First-principles data

Compound; Symmetry; System; Method; Surface energy σ [J m⁻²]
TiW3; R-3m; (0001) surface; r²SCAN; 3.21
InSbTa₆; Pm3̄, #200; (201) face; r²SCAN; 2.16
LiBeP; R3m; (11-23) surface; r²SCAN; 0.85
Hf₂O₁₆Ta₂ZnZr₃; P1̄, #2; (41̄1) face; r²SCAN; 1.23